DFT results

| formula | symmetry | functional | net moment [μB/atom] |
|---|---|---|---|
| K2Pd3As | R-3m, no. 166 | r2SCAN | 0.00 |